Calculated properties

We ran MACE-MPA-0+D3(BJ) (machine-learned potential) on a (10-10)-oriented surface of hexagonal GaInO₃ (P6₃/mmc, No. 194) (film 11.5 angstroms in thickness) and found that its surface energy is 1.19 J/m2.

When the (0001) surface of Mg3Sn (P63/mmc) (10.3 Å film) is calculated with PBEsol, the surface energy is 0.54 J/m2.

When a (001)-oriented surface of cubic zirconium oxide sulfide (film 5.7 angstroms in thickness) is calculated with SevenNet-0+D3(BJ) (machine-learned potential), the surface energy is 1.57 J/m2.

When Cr (bcc, Im-3m) is measured, the mean surface energy is 2.32 J/m² (best value, extrapolated to 0 K). We ran PET-MAD-S 1.6 (machine-learned potential) on a (111)-oriented surface of bcc chromium metal (film 6.5 angstroms in thickness) and found that its surface energy is 3.93 J/m2.